First-principles data

DFT-r2SCAN gives SrZnSi2 (Cmcm) a bulk modulus B_0 of 65 GPa. DFT-r2SCAN predicts that Sr2AgAu (Pmc21) has a bulk modulus B_0 of 37 GPa. DFT-r2SCAN predicts that Co2IrPd (P4/mmm) has a bulk modulus B_0 of 217 GPa. DFT-r2SCAN gives Sr2GdCu2GaO7 (Ima2) a bulk modulus B_0 of 127 GPa. DFT-r2SCAN predicts that YRh6As4 (P-6m2) has a bulk modulus B_0 of 194 GPa. r2SCAN+rVV10 gives Ba3Zr2Se7 (I4/mmm) a bulk modulus B_0 of 57 GPa. DFT-r2SCAN gives MgInAlF6 (P312) a bulk modulus B_0 of 44 GPa. r2SCAN+rVV10 gives TlCdCl3 (Pnma) a bulk modulus B_0 of 30 GPa. DFT-r2SCAN predicts that Ba3IrO7 (P4/mbm) has a bulk modulus B_0 of 84 GPa. r2SCAN+U predicts that MgMnSi2O6 (C2/c) has a bulk modulus B_0 of 105 GPa. r2SCAN+U gives Mg4VO5 (I4/m) a bulk modulus B_0 of 171 GPa. r2SCAN+rVV10 gives Co(C2H8N2)(C2O4) (P-1) a bulk modulus B_0 of 36 GPa.